formula; space group; system; functional; remark; result
amorphous indium zinc oxide with an atomic In:Zn ratio of 1:5; -; "O atom (neighbours Zn at 1.97 Å (which has 4 O), Zn at 2.05 Å (4 O), Zn at 2.07 Å (4 O), In at 2.18 Å (3 O); 2.74 Å from the defect) at an O vacancy holding one H (charge 0; as H on metal; the missing O was bonded to 1 In and 2 Zn; nearest metals In at 1.7 Å, Zn at 2.2 Å, Zn at 2.5 Å, Zn at 2.6 Å and Zn at 3.1 Å)"; HSE06 on r2SCAN geometries; "not checked against measurements; a learned potential made the glass; this form is never the stable one in HSE06"; "Fermi contact coupling A_iso of ¹⁷O -33.5 MHz; smallest-magnitude principal value of the ¹⁷O hyperfine tensor -18.7 MHz; ¹⁷O hyperfine tensor eigenvalue of second-largest magnitude -19.0 MHz; principal ¹⁷O hyperfine coupling constant of largest magnitude -62.8 MHz"
O vacancy near the amorphous HfO2/amorphous In2O3 interface; -; distance to interface 2 = 4.2 Å, in a-In2O3, In coordination number 4; r2SCAN; "one site in one model; shallow levels aren't counted; the defect moves or rebonds away from this site; a lower structure may be missing"; Fermi-level-independent charge state in the band gap of amorphous In2O3 2 e
alpha-Al2O3; -; vanadium incorporated on the aluminum sublattice, orientation-averaged, defect charge -1, spin moment 3 μ_B, neglecting scattering by free electrons and holes; r2SCAN + T-matrix and Boltzmann transport; "this method missed its lab check on dopants that give free carriers; the defect's scattering is probably a little low; leaves out scattering by the defect's spin or reorientation"; defect concentration giving Δκ_L/κ_L,0 = −10% at 300 K 7.7e+19 cm⁻³
wurtzite CdS; P6_3mc; germanium incorporated on the sulfur sublattice (GeS); HSE06; a further charge may be stable; "upper limit of the stable charge-state range 4 e; lowest stable charge state -1 e"
an isolated pair of neutral Co and Bi atoms; -; lowest electronic state found; scalar-relativistic r2SCAN; -; "energy of the highest occupied orbital at an internuclear distance of 0.35 Å -3.70 eV; energy of the highest occupied orbital at an internuclear distance of 0.4 Å -4.32 eV; energy of the highest occupied orbital at an internuclear distance of 0.45 Å -4.23 eV; energy of the highest occupied orbital at an internuclear distance of 0.5 Å -4.07 eV; energy of the highest occupied orbital at an internuclear distance of 0.6 Å -4.72 eV; energy of the highest occupied orbital at an internuclear distance of 0.7 Å -5.73 eV"
monoclinic HfO2; P2_1/c; lanthanum incorporated on the hafnium sublattice (LaHf), charge 0, spin 1/2, about C1 symmetry, nucleus: La with 7 O at 2.24 to 2.44 Å, part of the defect, 2.36 Å from the atom with the most spin; DD-PBE0 on HSE06 geometries; -; Voronoi spin population of the atom 0.024 electrons
the gas-phase reaction Ta(NtBu)(NMe2)3 + SiH4 → Ta(NtBu)H(NMe2)2 + SiH3(NMe2); -; -; PBE0-D3(BJ); not checked against measurements; "heat of reaction at 298 K (ΔH, negative if exothermic) 49.7 kJ/mol; reaction entropy at a temperature of 298 K and a pressure of 1 bar 53 J/(mol K)"
Σ53 (6-41)[11-2] symmetric tilt grain boundary in CsCl-type IrAl; -; -; r2SCAN; not checked against measurements; "specific grain boundary energy 1.624 J/m2; V_xs/A 0.51 angstrom"
the reaction RuO(chd)* → RuO* + chd* on Ru(10-15); -; chd: 1,3-cyclohexadiene; RPBE//rev-vdW-DF2; -; energy barrier for the surface reaction from the adsorbed initial state 0.37 eV
aqueous oxidation of the Si-Si bond of SiH-Si at a corner of a ten-atom cage cut from silicon and capped with H, as on a (111) face (a cluster model of silicon) by peracetic acid; -; concerted oxidation with 3 additional explicit waters, etchant concentration 1 mol L⁻¹; ωB97M-V/C-PCM//B3LYP-D4; this method missed its lab check; "ΔG‡ at 25 °C (maximum rise in G from the reactants or any prior minimum) 140.1 kJ/mol; lg(k/s⁻¹) per bond from Eyring theory at 25 °C and c(etchant) = 1 mol/L -11.8"
gas-phase reaction S(NEt2)2 → SH(NEt2) + EtN=CHMe; -; -; ωB97M(2)//PBE0-D3(BJ); not checked against measurements; enthalpy of activation at 298 K (one step) 217.8 kJ/mol
gaseous CF3CF2CF2CF2CF2; -; -; ωB97M-V//ωB97X-D3(BJ); not checked against measurements; first adiabatic ionization energy 8.77 eV